DFT results

Compound  System  Functional  Remark  Result
P substituting for Si at the coincidence interface of Si-terminated NiSi2(111) with N-terminated TiN(111)  one solute atom per 0.88 nm², matched at 7:12 surface cells, rotated by 10.9°, TiN strained by -2.8% and -2.8%  r²SCAN  not checked against measurements; an idealized interface, with no sites tried inside the TiN  minimum segregation energy over all sites, relative to a substitutional site in bulk NiSi<sub>2</sub> (negative if bound) -0.87 eV
Ni substituting for Si at the coincidence interface of Si-terminated NiSi2(111) with O-terminated α-quartz SiO2(0001)  substituting for Si 2.2 Å from the interface plane, one antisite atom per 0.88 nm², matched at 7:4 surface cells, rotated by 19.1°, SiO2 strained by 2.4% and 2.4%  r²SCAN  not checked against measurements; an idealized interface, with no sites tried inside the SiO2; the partner has distorted  solute binding energy relative to a substitutional site in bulk NiSi<sub>2</sub>, negative if bound 1.25 eV
NiSi<sub>2</sub> (fluorite, C1), Σ11 (113)[1-10] symmetric tilt GB, W on Ni site  Γ = 1/0.72 atoms/nm²  RPBE  not checked against measurements  minimum segregation energy over all sites, relative to a substitutional site in bulk NiSi<sub>2</sub> (negative if bound) -0.78 eV
Sb on the Si site at the Si-terminated NiSi<sub>2</sub>(111)/Si-terminated 3C-SiC(111) coincidence interface  Γ = 1/1.13 atoms/nm², 9:13 interface supercell, twisted by 13.9°, SiC lattice strained 2.9% and 2.9%  PBEsol  not checked against measurements; an idealized interface, with no sites tried inside the SiC  minimum segregation energy over all sites, relative to a substitutional site in bulk NiSi<sub>2</sub> (negative if bound) -0.86 eV